{"compound": "Hf0.5Zr0.5O2 (orthorhombic, (100) orientation) on SiO2 (amorphous)", "system": "O atom (bonded to 1 Si at 1.62 Å and 1 Hf at 2.11 Å with an angle of 100°; 4.8 Å from the defect's centre; 0.8 Å into the amorphous SiO2 from the interface) at an O vacancy with 2 La in place of Hf and Zr beside it (charge -2; 0.8 Å into the orthorhombic Hf0.5Zr0.5O2 from the interface) in a stack", "method": "PBEsol ΔSCF on HSE06 geometries", "remark": "atoms' shifts narrowly missed their lab check; one small model of the interface; the alloy is an ordered stand-in", "core-level O 1s binding-energy shift (relative to the same atom without the defect) [eV]": 0.04, "initial-state part of the O 1s shift (relative to the same atom without the defect) [eV]": 0.20, "final-state (screening) part of the O 1s shift (relative to the same atom without the defect) [eV]": -0.16}
{"compound": "SiO2 on unstrained Si0.25Ge0.75(001)", "system": "O atom (bonded to 2 Si at 1.61 to 1.63 Å with an angle of 136°; 3.4 Å from the defect's centre; 1.6 Å into the amorphous SiO2 from the interface) at a Ge dangling bond (backed by two Ge and one Si) (charge 0; spin moment 1 μB; 0.5 Å into the Si0.25Ge0.75 from the interface) in a stack", "method": "HSE06 ΔSCF", "remark": "atoms' shifts narrowly missed their lab check; one small model of the interface; the alloy is an ordered stand-in; the mean of any spin-split line", "core-level O 1s binding-energy shift (relative to the same atom without the defect) [eV]": -0.06}